crystal  symmetry  case  method  remark  result
α-Ti  -  under biaxial strain of -0.5% in the (0001) plane  GGA-PBE  -  mean density of states in a window of roughly ±0.2 eV centred on E_F 1.090 states/eV per atom; mean carrier speed at the Fermi energy 2.713 10⁵ m/s; energy relative to the unstrained structure 0.805 meV atom⁻¹; average in-plane normal stress (+ tensile, − compressive) -0.972 GPa
Co₂IP  R3̄m  in the Fe₂PI lattice  GGA-PBEsol  -  mean density of states in a window of roughly ±0.2 eV centred on E_F 0.712 states/eV per atom; mean carrier speed at the Fermi energy 2.479 10⁵ m/s
Au₅Sn  R32  uniaxial strain ∥ [11̄00]: -4.5%, transverse dimensions constant  SCAN  -  mean density of states in a window of roughly ±0.2 eV centred on E_F 0.248 states/eV per atom
GeNiPtSi  P2₁/m  -1.5% strain applied along the [010] axis  GGA-PBEsol  -  mean density of states in a window of roughly ±0.2 eV centred on E_F 0.358 states/eV per atom; energy relative to the unstrained structure 1.119 meV atom⁻¹; longitudinal stress in uniaxial tension (+) or compression (−) -1.840 GPa
RuSbTi  F4̄3m  in the TiNiSb lattice  GGA-PBE  -  mean density of states in a window of roughly ±0.2 eV centred on E_F 1.352 states/eV per atom; mean carrier speed at the Fermi energy 2.492 10⁵ m/s
Mo₃N₄Ta₃  P4mm  -  GGA-PBE  doubtful  mean density of states in a window of roughly ±0.2 eV centred on E_F 0.315 states/eV per atom
Au₄Zn  R3̄m  under biaxial strain of +2.4% in the (0001) plane  TPSS  doubtful  mean density of states in a window of roughly ±0.2 eV centred on E_F 0.328 states/eV per atom
LuPb2VO6  P4/mmm  -  revTPSS  -  mean density of states in a window of roughly ±0.2 eV centred on E_F 0.148 states/eV per atom
Al2B2N3P  Cm  -  DFT-LDA  -  mean density of states in a window of roughly ±0.2 eV centred on E_F 0.117 states/eV per atom
C₆CaLaNi₂  Fm3̄m  in the CaLaNi₂O₆ lattice  GGA-PBEsol  -  mean density of states in a window of roughly ±0.2 eV centred on E_F 0.918 states/eV per atom; largest single-site spin moment (m_max) 0.000 μB
GeHf₂  I4/mcm  under biaxial strain of -2% in the (001) plane  RPBE  -  mean density of states in a window of roughly ±0.2 eV centred on E_F 0.397 states/eV per atom
As₃BIn₂  P3m1  -  r²SCAN  -  mean density of states in a window of roughly ±0.2 eV centred on E_F 0.045 states/eV per atom